formula; symmetry; functional; absorptive part of the interband relative permittivity at 3 eV; absorptive part of the interband relative permittivity at 5 eV
YZrSi; P4/nmm; r2SCAN; 14; 7.1
Mg4Pt5Cu; P4/mmm; r2SCAN; 10; 5.3